crystal & symmetry & case & method & E$_{RPBE}$(compound) − E$_{RPBE}$(competing-phase mixture) [meV atom⁻¹] \\
\hline
Ti$_7$Ge$_2$N$_{10}$ & P$\bar{3}$m1 & compare: mixture & RPBE against the same mixture relaxed again & 31 \\